First-principles data

ZnO, N_O–N_O, defect charge -1, Cs point symmetry / HSE06 at r²SCAN's lattice / mean N–Zn distance over 4 neighbors of the defect N with the shorter nearest-Zn distance: 1.947 Å / mean N–Zn distance over 4 neighbors of the defect N with the longer nearest-Zn distance: 1.941 Å